Computed values

Task: estimate the rev-vdW-DF2 result for atomic Cl adsorbed on Si-terminated C54-TiSi2(111) precovered with 5.9 I per nm² (1.36 nm² cell) (remark: the surface itself rearranges; the layer has a lower arrangement that the search missed).
Answer: nearest-neighbour Cl_ads–Si_surf distance 2.11 Å